With bond-order (force field), we obtain for cadmium telluride (biaxially strained by +1% in the (111) plane) a total energy per atom referenced to zero strain of 1.459 meV per atom and a mean in-plane stress σ_∥ (positive = tensile) of 0.681 GPa. With DFT (PBEsol), we obtain for GeSe2 (space group I-42d) (+3% uniaxial strain along [001]) a total energy per atom referenced to zero strain of 0.811 meV per atom and an axial stress under uniaxial loading (tensile positive) of 0.337 GPa. Calculations on InAl3N4 (space group Cm) (+0.5% axial strain in the [001] direction) with PBE+D3(BJ) yield a total energy per atom referenced to zero strain of 0.229 meV per atom and an axial stress under uniaxial loading (tensile positive) of 1.258 GPa. With MACE-MPA-0 (machine-learned potential), we obtain for NaCdSb (space group Pnma) ((001) in-plane biaxial strain of +1.6%, no out-of-plane cell relaxation) a total energy per atom referenced to zero strain of 3.056 meV per atom and a mean in-plane stress σ_∥ (positive = tensile) of 1.081 GPa. Calculations on Cu3Al5 (space group Pmm2) (-0.75% axial strain in the [001] direction) with DFT (PBE) (remark: doubtful) yield a total energy per atom referenced to zero strain of 0.105 meV per atom. Calculations on SnSi2O6 (space group C2) (-1% uniaxial strain along [100]) with rigid-ion Morse (force field) (remark: doubtful: it relaxed to a cell whose proportions differ from the given one's by over 8%) yield a total energy per atom referenced to zero strain of 0.218 meV per atom and an axial stress under uniaxial loading (tensile positive) of -0.407 GPa. With PET-OMAD-S (machine-learned potential), we obtain for Pt2GeSi (space group Pmn21) (under +2.4% shear between [001] and [100]) a total energy per atom referenced to zero strain of 2.377 meV per atom and a shear stress of 2.081 GPa. Calculations on GdCuSn (space group P63mc) (+2% uniaxial strain along [1-100], other dimensions held) with MACE-MPA-0 (machine-learned potential) yield a total energy per atom referenced to zero strain of 3.924 meV per atom and an axial stress under uniaxial loading (tensile positive) of 2.746 GPa. Calculations on zinc-blende mercury selenide (biaxially strained by -1.2% in the (111) plane) with DFT (PBEsol) yield a total energy per atom referenced to zero strain of 2.393 meV per atom and a mean in-plane stress σ_∥ (positive = tensile) of -0.992 GPa. Calculations on beta-silicon nitride (under +4.5% shear between [1-100] and [11-20]) with PET-OMat-S (machine-learned potential) yield a total energy per atom referenced to zero strain of 7.506 meV per atom and a shear stress of 5.013 GPa. Calculations on V2NbMoO8 (space group Cmmm) (biaxially strained by -2% in the (100) plane) with PET-OMat-S (machine-learned potential) (remark: doubtful: it relaxed to a cell whose proportions differ from the given one's by over 8%) yield a total energy per atom referenced to zero strain of 7.790 meV per atom and a mean in-plane stress σ_∥ (positive = tensile) of -7.779 GPa. Calculations on hcp iron (space group P63/mmc) (-1.5% axial strain in the [11-20] direction) with EAM (force field) yield a total energy per atom referenced to zero strain of 0.178 meV per atom and an axial stress under uniaxial loading (tensile positive) of -0.334 GPa. With MEAM (force field), we obtain for MnCoNi2 (space group Pmmm) (+1% uniaxial strain along [001], other dimensions held) a total energy per atom referenced to zero strain of 0.959 meV per atom and an axial stress under uniaxial loading (tensile positive) of 2.676 GPa. Calculations on In3AuSn (space group Cm) (ε = -3% along [010], all other strain components zero) with MACE-MPA-0 (machine-learned potential) (remark: doubtful: it relaxed to a cell whose proportions differ from the given one's by over 8%) yield a total energy per atom referenced to zero strain of 3.342 meV per atom and an axial stress under uniaxial loading (tensile positive) of -1.453 GPa. With GFN1-xTB (tight binding), we obtain for Sn4SiGe3 (space group P3m1) (biaxially strained by +1.5% in the (0001) plane) a total energy per atom referenced to zero strain of 4.642 meV per atom and a mean in-plane stress σ_∥ (positive = tensile) of 1.618 GPa. With rev-vdW-DF2, we obtain for TaCl2I2 (space group Immm) (+2.25% shear strain between [010] and [100]) a total energy per atom referenced to zero strain of 0.549 meV per atom and a shear stress of 0.189 GPa. With MACE-MPA-0 (machine-learned potential), we obtain for Pb4GeSeTe4 (space group R3m) (biaxially strained by +1.6% in the (0001) plane) a total energy per atom referenced to zero strain of 2.716 meV per atom and a mean in-plane stress σ_∥ (positive = tensile) of 0.820 GPa. Calculations on Cd2SSe (space group R3m) (biaxially strained by +0.5% in the (0001) plane) with Stillinger-Weber (force field) yield a total energy per atom referenced to zero strain of 0.511 meV per atom and a mean in-plane stress σ_∥ (positive = tensile) of 0.620 GPa. With DFT (PBEsol), we obtain for AgAlSSe (space group R3m) (-3% biaxial strain in the (0001) plane) a total energy per atom referenced to zero strain of 11.09 meV per atom and a mean in-plane stress σ_∥ (positive = tensile) of -2.388 GPa. Calculations on Sn2Si3CGe4 (space group R3m) (biaxially strained by -1.5% in the (0001) plane) with GFN1-xTB (tight binding) yield a total energy per atom referenced to zero strain of 4.455 meV per atom and a mean in-plane stress σ_∥ (positive = tensile) of -2.315 GPa. With DFT-LDA, we obtain for lead zirconate (space group P4mm) ((001) in-plane biaxial strain of +1.5%, no out-of-plane cell relaxation) a total energy per atom referenced to zero strain of 6.490 meV per atom and a mean in-plane stress σ_∥ (positive = tensile) of 4.791 GPa. With PET-OMat-S (machine-learned potential), we obtain for tungsten phosphide (space group P-6m2) (biaxially strained by -3% in the (0001) plane) a total energy per atom referenced to zero strain of 32.14 meV per atom and a mean in-plane stress σ_∥ (positive = tensile) of -11.72 GPa. With DFT (PBEsol), we obtain for CdZnS2 (space group P-4m2) (biaxially strained by +1.5% in the (001) plane) a total energy per atom referenced to zero strain of 1.873 meV per atom and a mean in-plane stress σ_∥ (positive = tensile) of 0.996 GPa. With MACE-MPA-0 (machine-learned potential), we obtain for BeZn2 (space group Amm2) (biaxially strained by -1% in the (100) plane) a total energy per atom referenced to zero strain of 1.027 meV per atom and a mean in-plane stress σ_∥ (positive = tensile) of -1.352 GPa.